Calculated properties

[DFT-PBEsol] Co₃ScTi₂ [P4/mmm, tetragonal]: V/N = 13.4 A^3/atom
[r2SCAN+U] Cu5O2(PO4)2 [P-1]: crystal density = 4.63 g/cm^3, E_hull (compound itself excluded from the hull) = 4 meV/atom